First-principles data

Q: What does HSE give for the Mg–N complex (Mg_Al–N_O) in theta-Al2O3 in C2/m (charge +1, spin 1/2, on the O site with 3 Al at a mean 1.83 Å and the Al site with 6 O at a mean 1.93 Å, about C1 symmetry, nucleus: O with 3 Al at 1.76 to 1.88 Å, 2.56 Å from the atom with the most spin)?
A: The isotropic ¹⁷O hyperfine coupling a is -8.00 MHz, the axial ¹⁷O hyperfine coupling b (A∥ = a + 2b) is -4.70 MHz, the quadrupole coupling eQVzz/h of ¹⁷O is 2.98 MHz, the field-gradient asymmetry η is 0.45, the net spin on the atom (in its Voronoi cell) is 0.025 electrons and the net s spin on the atom (in its PAW sphere) is 0.001 electrons.

Task: estimate the HSE result for a Co substitutional on Ti in anatase TiO2 (charge -2, spin 3/2, about C2 symmetry, nucleus: O with 2 Ti at 1.83 to 1.91 Å and 1 Co at 2.03 Å, 2.03 Å from the atom with the most spin, mean of 2 alike).
Answer: isotropic ¹⁷O hyperfine coupling a -15.4 MHz, axial ¹⁷O hyperfine coupling b (A∥ = a + 2b) -1.78 MHz, quadrupole coupling eQVzz/h of ¹⁷O -0.94 MHz, field-gradient asymmetry η 0.17, net spin on the atom (in its Voronoi cell) 0.027 electrons and net s spin on the atom (in its PAW sphere) 0.005 electrons

Task: estimate the r2SCAN on HSE06 geometries result for the Al–Ta complex (Al_Hf–Ta_Hf) in polar orthorhombic HfO2 in Pca21 (charge -1, spin 1/2, about C1 symmetry, nucleus: O with 1 Al at 2.04 Å, 2 Hf at 2.15 to 2.28 Å and 1 Ta at 2.26 Å, 2.26 Å from the atom with the most spin) (remark: the electron may be partly the host's own; in a test radical the isotropic part was over 25% off the all-electron value).
Answer: isotropic ¹⁷O hyperfine coupling a -4.33 MHz and axial ¹⁷O hyperfine coupling b (A∥ = a + 2b) -3.94 MHz

Q: What does r2SCAN on HSE06 geometries give for a Mn substitutional on Hf in zircon-type HfSiO4 (charge +1, spin 2, about Cs symmetry, nucleus: O with 1 Si at 1.65 Å, 1 Mn at 1.90 Å and 1 Hf at 2.38 Å, 1.9 Å from the atom with the most spin) (remark: the ground state is unsure; in a test radical the isotropic part was over 25% off the all-electron value)?
A: The isotropic ¹⁷O hyperfine coupling a is -0.62 MHz and the axial ¹⁷O hyperfine coupling b (A∥ = a + 2b) is 2.19 MHz.